Computed values

formula; space group; theory; total DOS at the Fermi energy calculated with SOC [per eV per atom]
Cs3Sn4Br12; Im-3m; r²SCAN+rVV10; 0.13
monoclinic Pu2C2Br; C2/c, #15; r²SCAN; 0.86